First-principles data

According to hybrid DFT (HSE06), substitutional selenium on the oxygen site (SeO) in m-HfO$_2$ (charge -1, spin 1/2, on the O site with 3 Hf at a mean 2.08 Å, about C1 symmetry, nucleus: Hf with 6 O at 2.13 to 2.25 Å and 1 Se at 2.47 Å, with the most spin) (remark: hardly checked against measurements for such a metal; the orbital term is left out, and may be large; the isotropic part lacks core polarization) has a ¹⁷⁷Hf HFC principal value A$_{ii}$ (lowest in magnitude) of -14.1 MHz, a ¹⁷⁷Hf principal hyperfine coupling constant (middle by magnitude) of -26.0 MHz and a ¹⁷⁷Hf principal hyperfine coupling constant (largest in magnitude) of -39.8 MHz.

According to hybrid DFT (HSE06), Sc on Hf's site next to a vacancy of O in HfZrO4 in Pc (polar orthorhombic phase, Hf and Zr in alternate (001) planes, charge 0, spin 1/2, on the O site with 2 Hf and 1 Zr at a mean 2.11 Å, about C1 symmetry, nucleus: Hf with 6 O at 2.02 to 2.22 Å, 3.61 Å from the atom with the most spin) (remark: the isotropic part lacks core polarization) has a ¹⁷⁷Hf HFC principal value A$_{ii}$ (lowest in magnitude) of 51.3 MHz, a ¹⁷⁷Hf principal hyperfine coupling constant (middle by magnitude) of 53.5 MHz and a ¹⁷⁷Hf principal hyperfine coupling constant (largest in magnitude) of 76.6 MHz.

According to hybrid DFT (HSE06), the complex formed by substitutional hafnium on the aluminum site and substitutional lanthanum on the aluminum site (HfAl–LaAl) in α-Al$_2$O$_3$ (charge +2, spin 1/2, about C1 symmetry, nucleus: Hf with 6 O at 1.99 to 2.08 Å, part of the defect, 5.39 Å from the atom with the most spin) (remark: the isotropic part lacks core polarization) has a ¹⁷⁷Hf HFC principal value A$_{ii}$ (lowest in magnitude) of -0.24 MHz, a ¹⁷⁷Hf principal hyperfine coupling constant (middle by magnitude) of -0.29 MHz and a ¹⁷⁷Hf principal hyperfine coupling constant (largest in magnitude) of -0.31 MHz.

According to hybrid DFT (HSE06), the complex formed by substitutional hafnium on the germanium site and substitutional nitrogen on the oxygen site (HfGe–NO) in α-quartz GeO$_2$ (charge +1, spin 1, about C1 symmetry, nucleus: Hf with 4 O at 1.90 to 2.27 Å and 1 N at 2.35 Å, part of the defect, 2.35 Å from the atom with the most spin) (remark: the isotropic part lacks core polarization) has a ¹⁷⁷Hf HFC principal value A$_{ii}$ (lowest in magnitude) of -13.7 MHz, a ¹⁷⁷Hf principal hyperfine coupling constant (middle by magnitude) of -13.9 MHz and a ¹⁷⁷Hf principal hyperfine coupling constant (largest in magnitude) of -14.9 MHz.

At the hybrid DFT (HSE06) level, the complex formed by substitutional hafnium on the aluminum site and substitutional zirconium on the aluminum site (HfAl–ZrAl) in 2H-AlN (charge -1, spin 1/2, about Cs symmetry, nucleus: Hf with 5 N at 2.08 to 2.86 Å, part of the defect, 2.78 Å from the atom with the most spin) (remark: hardly checked against measurements for such a metal; the isotropic part lacks core polarization) shows a ¹⁷⁷Hf HFC principal value A$_{ii}$ (lowest in magnitude) of 16.4 MHz, a ¹⁷⁷Hf principal hyperfine coupling constant (middle by magnitude) of 29.6 MHz and a ¹⁷⁷Hf principal hyperfine coupling constant (largest in magnitude) of 63.6 MHz.

According to hybrid DFT (HSE06), Hf on Zr's site next to La on Zr's site in monoclinic ZrO2 in P21/c (charge 0, spin 1/2, about C1 symmetry, nucleus: Hf with 7 O at 2.02 to 2.50 Å, part of the defect, 2.04 Å from the atom with the most spin) (remark: a lower, rearranged state exists; the isotropic part lacks core polarization) has a ¹⁷⁷Hf HFC principal value A$_{ii}$ (lowest in magnitude) of -20.7 MHz, a ¹⁷⁷Hf principal hyperfine coupling constant (middle by magnitude) of -21.5 MHz and a ¹⁷⁷Hf principal hyperfine coupling constant (largest in magnitude) of -23.8 MHz.

At the hybrid DFT (HSE06) level, Si on Hf's site next to Si on Hf's site in HfSiO4 in I41/amd (charge +1, spin 1/2, about C1 symmetry, nucleus: Hf with 8 O at 1.98 to 2.35 Å, 2.35 Å from the atom with the most spin) (remark: the isotropic part lacks core polarization) shows a ¹⁷⁷Hf HFC principal value A$_{ii}$ (lowest in magnitude) of -11.3 MHz, a ¹⁷⁷Hf principal hyperfine coupling constant (middle by magnitude) of -11.7 MHz and a ¹⁷⁷Hf principal hyperfine coupling constant (largest in magnitude) of -12.9 MHz.

At the hybrid DFT (HSE06) level, Hf on In's site next to Li on Zn's site in InGaZnO4 in P2/m (Ga and Zn ordered in rows, charge +1, spin 1/2, on the In site with 6 O at a mean 2.19 Å, about C1 symmetry, nucleus: Hf with 7 O at 2.05 to 2.36 Å, part of the defect, 4.34 Å from the atom with the most spin) (remark: the isotropic part lacks core polarization) shows a ¹⁷⁷Hf HFC principal value A$_{ii}$ (lowest in magnitude) of -0.34 MHz, a ¹⁷⁷Hf principal hyperfine coupling constant (middle by magnitude) of -0.71 MHz and a ¹⁷⁷Hf principal hyperfine coupling constant (largest in magnitude) of -0.72 MHz.